First-principles data

| Formula | Symmetry | Case | Functional | Calculated band gap [eV] |
|---|---|---|---|---|
| tetragonal MgZr2Ir3 | P4/mmm, tetragonal | - | r²SCAN+SOC | 0.00 |
| monoclinic CuP4(010) surface | P2_1/c, monoclinic | slab thickness = 7.3 Å | WC | 0.00 |
| Ta2RuPt | C2/m | (001) surface, 9.7 Å film | HSE06 | 0.00 |
| hexagonal Cu5In(10-10) surface | P-62m, hexagonal | slab thickness = 4.0 Å | HISS | 0.00 |
| monoclinic Ti4Co3Pt | C2/m, monoclinic | - | HSE06 | 0.00 |
| orthorhombic Ca2AuN | Cmcm, orthorhombic | - | HSE06+D3(BJ) | 0.00 |
| monoclinic SnPtS3Se | Cm, monoclinic | freestanding sheet, 3 layers thick | r²SCAN+D3(BJ) | 1.42 |
| cubic Mn8N | Fm-3m, cubic | - | PBEsol+DMFT | 0.00 |